DFT results

According to r²SCAN+U, a neutral molybdenum monovacancy (VMo) in MgMo₂O₄ (Fd-3m, #227) (Mo-rich conditions) has a formation energy E_f of 2.74 eV.

At the r2SCAN level, a neutral hafnium monovacancy (VHf) in HfPt₂Si (Pnma, #62) (Hf-rich conditions) shows a formation energy E_f of 3.29 eV.

According to r2SCAN, a neutral O vacancy in Ni4Nb2O9 (Pbcn) (O-rich) has a formation energy E_f of 4.56 eV.

According to r²SCAN+U, a neutral oxygen monovacancy (VO) in Li₂Mn₂O₇Si₂ (Ama2, #40) (O-rich conditions) has a formation energy E_f of 5.99 eV.

According to r²SCAN+rVV10, a neutral sulfur monovacancy (VS) in In₂PbS₄ (Pnma, #62) (S-rich conditions) has a formation energy E_f of 2.22 eV.

According to r2SCAN, a neutral niobium monovacancy (VNb) in BiNbO₄ (Cmc2₁, #36) (Nb-rich conditions) has a formation energy E_f of 13.18 eV.

At the r²SCAN+rVV10 level, a neutral selenium monovacancy (VSe) in Ge₃PbSe₄ (Pm, #6) (Se-rich conditions) shows a formation energy E_f of 2.14 eV.

According to r2SCAN, a neutral oxygen monovacancy (VO) in BaO₉Ti₄ (Pmmn, #59) (O-rich conditions) has a formation energy E_f of 5.48 eV.